compound & symmetry & case & method & formation enthalpy [eV per atom] & lab value \\
\hline
W2SiO6 & C2/m, #12 & - & r2SCAN+rVV10 & -2.38 & - \\
V2OS3 & C2/m, #12 & - & r2SCAN+rVV10 & -1.36 & - \\
AgSi3As5 & P21/c & - & r2SCAN+rVV10 & -0.04 & - \\
Ta5C3 (tantalum carbide) & C2/m, #12 & - & r2SCAN meta-GGA & -0.70 & - \\
MoNi4P (molybdenum nickel phosphide) & Pnma, #62 & - & r2SCAN meta-GGA & -0.25 & - \\
ScSi & Cmcm & - & r2SCAN meta-GGA & -0.76 & - \\
VRuAs & F-43m & - & r2SCAN meta-GGA & -0.46 & - \\
LiPtSb (lithium platinum antimonide) & P42/mmc, #131 & - & r2SCAN meta-GGA & -0.72 & - \\
LiVF3 & P6322 & - & r2SCAN meta-GGA & -2.96 & - \\
HfWO5 (hafnium tungsten oxide) & Cc, #9 & - & r2SCAN+rVV10 & -2.94 & - \\
CrFe5C3 (chromium iron carbide) & P2/m, #10 & - & DFT (PBEsol) & -0.02 & - \\
gold(I) oxide in the cuprite structure & - & - & r2SCAN+U & 0.01 & - \\
ZrMo2N4 & P212121 & - & r2SCAN meta-GGA & -1.14 & - \\
GdSc3O6 (gadolinium scandium oxide) & Pcca, #54 & - & r2SCAN meta-GGA & -3.79 & - \\
Mn-In-Al compound Mn3InAl5 & P4/nmm, #129 & - & r2SCAN meta-GGA & -0.23 & - \\
KMoO2 & P-1 & - & r2SCAN meta-GGA & -1.75 & - \\
Mn2O3 & C2/c & - & r2SCAN+U & -1.86 & Mn2O3 (phase not stated): formation enthalpy -971 kJ/mol (298 K) \\
Co-Ni-Al compound Co2NiAl2 & I4mm, #107 & - & DFT (PBEsol) & -0.42 & - \\
In2Ge3N4 & P21/m & - & r2SCAN meta-GGA & -0.07 & - \\
CaReO3 & C2/m & no spin & r2SCAN meta-GGA & -2.35 & - \\
Mn22AgB6 & Fm-3m & - & r2SCAN meta-GGA & -0.13 & - \\
Ba4TaV3O12 (barium tantalum vanadium oxide) & Immm, #71 & - & r2SCAN meta-GGA & -3.08 & - \\
CoPd5ZnS2 (cobalt palladium zinc sulfide) & I-4m2, #119 & - & r2SCAN meta-GGA & -0.32 & - \\
CuHgFeS3 (copper mercury iron sulfide) & C2, #5 & - & r2SCAN meta-GGA & -0.38 & - \\